Simulation summary

r2SCAN+rVV10 predicts that single Pb atom on freestanding 1T-HfS2 monolayer with one S vacancy in the top S layer (landing site for approach from below) (remark: the spin state depends on the k-mesh) has a Hirshfeld magnetic moment of Pb of 0.00 Bohr magnetons and a total magnetisation of 0.0 Bohr magnetons.